DFT results

Compound & Symmetry & Theory & Result \\
\hline
TiMn6Al5 & Immm & r²SCAN + spin-orbit coupling & magnetocrystalline anisotropy constant 0.085 MJ/m³; magnetocrystalline anisotropy energy 0.015 meV per magnetic atom; anisotropy field B$_a$ 0.17 T; dimensionless magnetic hardness (κ) 0.26; theoretical maximum energy product 147 kJ/m³ \\
tetragonal FePd$_{12}$Bi$_3$ & P4/mmm & r²SCAN + spin-orbit coupling & magnetocrystalline anisotropy constant 0.12 MJ/m³; magnetocrystalline anisotropy energy 0.19 meV per magnetic atom \\
CrVO4-type iron orthovanadate & - & r²SCAN + spin-orbit coupling & magnetocrystalline anisotropy constant 0.0020 MJ/m³; magnetocrystalline anisotropy energy 0.0009 meV per magnetic atom \\
Mn6Ga2C & P4/mmm & r²SCAN + spin-orbit coupling & magnetocrystalline anisotropy constant -1.40 MJ/m³; magnetocrystalline anisotropy energy -0.17 meV per magnetic atom \\